First-principles data

With PET-OMat-S (machine-learned potential), we obtain for tetragonal CoV6Si7 (P4/mmm, tetragonal) a lowest optical phonon at the zone centre (negative if imaginary) of 43.66 cm⁻¹.

With AM05, we obtain for trigonal Mo5Nb (P-3m1, trigonal) a density of states within about 0.2 eV of the Fermi level of 0.522 states/eV per atom.

With PBEsol, we obtain for monoclinic PtBa4TeI2 (P2/m, monoclinic) an energy of formation of -1.42 eV per atom.

Calculations on HfZr3O8 (P1) with r2SCAN yield a lattice constant a of 5.059 Å, a lattice constant b of 5.084 Å, a lattice constant c of 5.271 Å, a density of 7.107 g/cm³, a mean distance to the nearest neighbour of 2.066 Å and a shortest distance from O to its first shell of neighbours of 2.027 Å.

With PET-OMat-S (machine-learned potential), we obtain for trigonal ordered Ta0.5Nb0.5WCo4 (P3m1, trigonal) an energy of formation of -0.08 eV per atom.

With PBEsol, we obtain for Sc3SiS2 (Immm) (-0.5% biaxial strain in the (001) plane) a density of states within about 0.2 eV of the Fermi level of 0.314 states/eV per atom, an energy relative to the unstrained cell of 0.560 meV/atom and a mean in-plane stress, positive in tension of -1.010 GPa.

With vdW-DF-cx, we obtain for rhombohedral SnInPd4Mn2 (R-3m, rhombohedral) (antiferromagnetic order between adjacent (10-10) planes) (remark: doubtful: it includes the strain energy of another functional's geometry) an energy relative to the ferromagnetic start of 53.58 meV per Mn atom.

Calculations on trigonal Ni2BaGe2O8 (P-3, trigonal) with PBE+U yield a lattice constant a of 5.500 Å and a lattice constant c of 8.250 Å.

With r2SCAN, we obtain for hexagonal RbCdCO3H (P-6m2, hexagonal) a density of 4.265 g/cm³, a mean distance to the nearest neighbour of 1.701 Å, a lattice constant a of 5.368 Å, a lattice constant c of 4.038 Å and a mean distance from the Rb site to its 6 nearest neighbours of 2.712 Å.

Calculations on tetragonal GaIn2PtZr4 (I4mm, tetragonal) with HSE06 yield a density of states within about 0.4 eV of the Fermi level of 0.540 states/eV per atom.

Calculations on monoclinic Al3BNP3 (Cm, monoclinic) (-2% biaxial strain parallel to (010)) with r2SCAN yield an onset of strong absorption (10 per μm) of 2.929 eV, a reflectance at 589 nm of 28.04 %, a refractive index at 589 nm of 3.244, an extinction coefficient at 589 nm of 0.137, a refractive index at 193 nm of 2.146 and an extinction coefficient at 193 nm of 2.691.

With r2SCAN, we obtain for cubic Co2Ta (Fd-3m, cubic) (uniaxial strain ∥ [111]: -1.5%) a density of states within about 0.2 eV of the Fermi level of 0.843 states/eV per atom, a spin polarisation near the Fermi level of 14.36 % and a largest spin moment on one atom of 1.418 μB.

Calculations on Ni6IrPt (P4/mmm) with LDA yield a net moment of 0.43 μB per atom.

With MACE-MPA-0 (machine-learned potential), we obtain for orthorhombic Rh5Ti (Cmmm, orthorhombic) (remark: without LO-TO splitting) a top optical phonon of 210 cm⁻¹.

Calculations on orthorhombic CS2 (Cmce, orthorhombic) (at p = 2 GPa) with r2SCAN+D3(BJ) yield a calculated smallest direct gap of 2.756 eV.

With LDA, we obtain for tetragonal NiTi4 (I4/m, tetragonal) (remark: doubtful: it includes the strain energy of another functional's geometry) an energy of formation of -0.14 eV per atom.

With HSE06, we obtain for Cs2RbMnO4 (Imm2) (spins up-up-down) (remark: doubtful: the run may have ended in a false, metastable or unconverged electronic or spin state) a largest spin moment on one atom of 1.795 μB and an energy relative to the parallel start of 0.081 meV per Mn atom.

Calculations on tetragonal SnIr2LaSi (I4mm, tetragonal) with HSE06 (remark: without LO-TO splitting) yield a top optical phonon of 371 cm⁻¹.

Calculations on trigonal Al2CdGeO6 (P-3m1, trigonal) with SOGGA (remark: doubtful: it includes the strain energy of another functional's geometry) yield an energy of formation of -2.02 eV per atom.

Calculations on tetragonal CH4N2S (P-42_1m, tetragonal) with r2SCAN+D3(BJ) yield a volume of 12.3 Å³ per atom.

Calculations on rhombohedral BiAlCd2O6 (R3, rhombohedral) with r2SCAN yield a calculated smallest direct gap of 0.871 eV.

With PET-OMat-S (machine-learned potential), we obtain for monoclinic Zn4Cd3SSe6 (Cm, monoclinic) (uniaxial strain ∥ [010]: +0.75%) a volume of 25.7 Å³ per atom.

Calculations on trigonal Ni2PbBr6 (P-31m, trigonal) with LDA yield a largest spin moment on one atom of 1.345 μB, a shear modulus (Hill average) of 7.61 GPa, a Young's modulus (Hill average) of 20.98 GPa, an elastic constant C11 of 71.10 GPa, an elastic constant C12 of 31.48 GPa and an elastic constant C13 of 12.85 GPa.

With r2SCAN+D3(BJ), we obtain for MoReTe4 (P21/m) a volume of 25.6 Å³ per atom.

Calculations on tetragonal Hf2Ge (I4/mcm, tetragonal) (uniaxially strained by +1.5% along [001], zero transverse strain) with HSE12s+SOC (remark: doubtful) yield a density of states within about 0.2 eV of the Fermi level of 0.372 states/eV per atom.

With r2SCAN, we obtain for tetragonal Pb4Ti5 (I4/mmm, tetragonal) a density of states within about 0.2 eV of the Fermi level of 0.764 states/eV per atom, a spin polarisation near the Fermi level of -6.57 % and a largest spin moment on one atom of 0.827 μB.

Calculations on tetragonal RhCoZrMg (P-42m, tetragonal) with MACE-MPA-0 (machine-learned potential) yield a lowest optical phonon at the zone centre (negative if imaginary) of 106.9 cm⁻¹.

Calculations on orthorhombic Cu2PdSi (Amm2, orthorhombic) with r2SCAN yield a density of states within about 0.2 eV of the Fermi level of 0.299 states/eV per atom and an energy relative to the I4/mmm structure of 7.01 meV/atom.

Calculations on rhombohedral ordered Cd0.25Hg0.75S0.5Te0.5 (R3m, rhombohedral) (uniaxial strain ∥ [1-100]: -2%) with Stillinger-Weber (force field) yield an energy relative to the unstrained cell of 1.713 meV/atom and a uniaxial stress, positive in tension of -0.920 GPa.

With r2SCAN, we obtain for hexagonal Fe3Mn2Ge (P6_3/mmc, hexagonal) a net moment of 2.40 μB per atom.

With r2SCAN, we obtain for rhombohedral Hg3Zn4Se3Te4 (R3m, rhombohedral) a volume of 28.9 Å³ per atom.

Calculations on tetragonal Ag3CdTi4Zr4 (I4mm, tetragonal) with AM05 (remark: doubtful: it includes the strain energy of another functional's geometry) yield an energy of formation of -0.07 eV per atom.